At the TM level, the (100) surface of YPd3Au4 in Immm (9.9 Å film) shows a near-Fermi-level density of states (DOS, window half-width ≈ 0.2 eV) of 0.384 states/eV per atom. According to PET-OMat-S (machine-learned potential), Zr substituting for Ti (site 1 of 2) in HfTi4Se8Te2 in P-3m1 (1 in 12) (remark: doubtful: it includes the strain energy of another functional's geometry) has an energy of substitution of -0.72 eV. According to LDA, the (100) surface of V4Ru4Ni5 in I4/m (9.2 Å film) has a near-Fermi-level density of states (DOS, window half-width ≈ 0.2 eV) of 0.950 states/eV per atom. According to HSE06, the (010) surface of Ag5BiTe6 in C2/m (12.4 Å film) has a work function φ of 4.96 eV. According to r2SCAN, Ba2N in R-3m has a near-Fermi-level density of states (DOS, window half-width ≈ 0.2 eV) of 0.557 states/eV per atom and a Fermi velocity averaged over the Fermi surface of 3.013 10⁵ m/s. According to PBEsol, neutral Ge on the Si site (next to 1 Ge and 3 Sn) in trigonal ordered Sn0.25Si0.25Ge0.5 in No. 156 (32-atom host supercell, chemical potentials taken from the elemental phases) (remark: doubtful) has a formation energy E_f of -0.12 eV. According to PBEsol, Sb on the Al site in rhombohedral perovskite BiAlO3 (site fraction 1/8) has a calculated E_gap (HOMO-LUMO) of 1.242 eV. According to PBEsol, Ti on the vanadium site in tetragonal NbVAl6 in No. 123 (site fraction 1/4) has a near-Fermi-level density of states (DOS, window half-width ≈ 0.4 eV) of 0.265 states/eV per atom. According to r2SCAN, orthorhombic Cs3RbBr4F4 in No. 38 has an E_form of -2.02 eV/atom. At the HISS level, an orthorhombic Hg3STe2(010) slab in No. 36 (7.7 Å thick film) shows a calculated energy band gap of 1.67 eV. At the PET-MAD-S 1.6 (machine-learned potential) level, trigonal NbMo2 in No. 164 shows a min. optical phonon freq. at Γ (imag. as negative) of 161.1 cm-1. At the HSEsol level, a free-standing 2D crystal of monoclinic Sc2BiSbTe6 in No. 8 (1L) (remark: doubtful) shows a CBM depth below vacuum of 4.28 eV. At the r2SCAN level, Ga on the Au site in tetragonal Rh2AuIn in No. 123 (12.5% Ga-doped) shows a lattice constant a of 4.426 angstrom, a length of lattice vector c of 3.257 angstrom, an average distance from the dopant site to its 8 nearest neighbors of 2.632 angstrom and a ΔV/V (per-atom volumes) of -0.675 %. At the SevenNet-l3i5+D3(BJ) (machine-learned potential) level, monoclinic Al2S2Se in No. 12 shows an average volume per atom of 20.0 A^3/atom. According to r2SCAN, Sb on the Pb site (6-fold site) in rhombohedral lead sesquioxide in No. 148 (site fraction 1/16) (remark: doubtful: it relaxed to a cell whose proportions differ from the given one's by over 8%) has an energy of substitution of -1.35 eV. At the r2SCAN+rVV10 level, Si substituting for As (site 1 of 4) in Ga7AlAs8 in Cmm2 (1 in 16) (remark: doubtful) shows an energy of substitution of 1.52 eV.